{"compound": "ThSbI", "space_group": "#62", "system": "NSP calculation", "method": "r2SCAN+rVV10", "shear modulus [GPa]": 13, "Young's modulus [GPa]": 35}
{"compound": "ZnSc2CaN", "space_group": "#123", "method": "r2SCAN", "shear modulus [GPa]": 51.7, "Young's modulus [GPa]": 129}
{"compound": "Mn2EuAs2", "space_group": "#164", "method": "r2SCAN", "shear modulus [GPa]": 40.9, "Young's modulus [GPa]": 99}
{"compound": "HgKAs", "space_group": "#194", "method": "r2SCAN+rVV10", "shear modulus [GPa]": 19.9, "Young's modulus [GPa]": 49.3}
{"compound": "V3Si5P", "space_group": "#5", "method": "r2SCAN", "shear modulus [GPa]": 164.1, "Young's modulus [GPa]": 381}
{"compound": "AlMn3TlO8", "space_group": "#166", "method": "r2SCAN+rVV10", "shear modulus [GPa]": 34, "Young's modulus [GPa]": 88}
{"compound": "Be3Co2Si", "space_group": "#139", "method": "r2SCAN", "shear modulus [GPa]": 127, "Young's modulus [GPa]": 313}
{"compound": "Si (elemental silicon)", "space_group": "#11", "method": "r2SCAN", "shear modulus [GPa]": 57.9, "Young's modulus [GPa]": 143, "experimental value": "Si (Fd-3m): shear modulus 66.2 GPa; Si (phase not stated): Young's modulus 170 GPa (polycrystal, 298 K, polysilicon, uncertainty 10 GPa)"}
{"compound": "K2SO3 (dipotassium sulfite)", "space_group": "#164", "method": "r2SCAN+rVV10", "shear modulus [GPa]": 12, "Young's modulus [GPa]": 33}
{"compound": "Cs2HfTe3", "space_group": "C2/c", "method": "r2SCAN+rVV10", "shear modulus [GPa]": 5.3, "Young's modulus [GPa]": 14.5}
{"compound": "Ni7Ca3B2", "space_group": "#166", "method": "r2SCAN", "shear modulus [GPa]": 59, "Young's modulus [GPa]": 152}
{"compound": "B31 rhodium monosilicide", "system": "NSP calculation", "method": "r2SCAN", "shear modulus [GPa]": 105, "Young's modulus [GPa]": 270}